First-principles data

WC predicts that AgHg2GaTe4 [No. 121] (remark: without LO-TO splitting) has a top zone-centre optical mode of 199 cm-1.

EAM (force field) gives Pt7Au [Fm-3m] (remark: without LO-TO splitting) a top zone-centre optical mode of 159 cm-1.

r2SCAN gives Pd2AuAl [No. 123] (remark: without LO-TO splitting) a top zone-centre optical mode of 325 cm-1.

PBEsol predicts that La3AuGa2 [No. 123] (-1.5% biaxial strain in the (001) plane) (remark: without LO-TO splitting) has a top zone-centre optical mode of 132 cm-1.

HSE06 predicts that hexagonal CsVCl3 (remark: not the ground state; without LO-TO splitting) has a top zone-centre optical mode of 320 cm-1.

rVV10 gives ordered W0.5Mo0.5S0.5Se1.5 [No. 156] (remark: without LO-TO splitting) a top zone-centre optical mode of 410 cm-1.

PBEsol predicts that Sc2YAlN4 [No. 99] (on the lattice of Sc2InAlN4) (remark: without LO-TO splitting) has a top zone-centre optical mode of 788 cm-1.

HSE06 gives MgInGa4Se8 [F-43m] (remark: without LO-TO splitting) a top zone-centre optical mode of 275 cm-1.

r2SCAN gives MnCo2AgN [No. 123] (remark: without LO-TO splitting) a top zone-centre optical mode of 628 cm-1.

PBEsol gives Sc4B2SbTe [No. 187] (remark: without LO-TO splitting) a top zone-centre optical mode of 524 cm-1.

PET-OMat-S (machine-learned potential) gives KRhF6 [No. 148] (remark: doubtful; without LO-TO splitting) a top zone-centre optical mode of 611 cm-1.

r2SCAN gives ordered In0.5Ga0.5P0.5As0.5 [No. 160] (-4.5% biaxial strain in the (0001) plane) (remark: without LO-TO splitting) a top zone-centre optical mode of 377 cm-1.

PET-OMat-S (machine-learned potential) gives Ca4PI5 [No. 12] (remark: without LO-TO splitting) a top zone-centre optical mode of 258 cm-1.

PBEsol gives NbCuAg [No. 194] (remark: without LO-TO splitting) a top zone-centre optical mode of 251 cm-1.

r2SCAN gives TaNb5Ru2 [I4/mmm] (remark: without LO-TO splitting) a top zone-centre optical mode of 245 cm-1.

PBEsol gives RbMgCuSe2 [No. 13] (on the lattice of KMgCuSe2) (remark: without LO-TO splitting) a top zone-centre optical mode of 337 cm-1.

r2SCAN gives YTi2Rh3 [No. 123] (remark: without LO-TO splitting) a top zone-centre optical mode of 289 cm-1.

PBEsol gives HfNiP [No. 187] (+2.4% biaxial strain in the (0001) plane) (remark: without LO-TO splitting) a top zone-centre optical mode of 400 cm-1.

MEAM (force field) gives D022 VPd3 [No. 139] (+1.5% shear strain between [100] and [001]) (remark: without LO-TO splitting) a top zone-centre optical mode of 270 cm-1.

r2SCAN gives InGaSTe2 [No. 9] (-1% biaxial strain in the (001) plane) (remark: without LO-TO splitting) a top zone-centre optical mode of 371 cm-1.

r2SCAN predicts that ZnSc2SnN4 [No. 82] (remark: without LO-TO splitting) has a top zone-centre optical mode of 638 cm-1.

PBEsol predicts that Nb2W5 [No. 166] (-0.5% biaxial strain in the (0001) plane) (remark: without LO-TO splitting) has a top zone-centre optical mode of 244 cm-1.

PET-OMAD-S (machine-learned potential) predicts that Ge9C [No. 160] (-1.6% uniaxial strain along [0001]) (remark: without LO-TO splitting) has a top zone-centre optical mode of 622 cm-1.

HSE06 predicts that KNaO [No. 64] (remark: without LO-TO splitting) has a top zone-centre optical mode of 411 cm-1.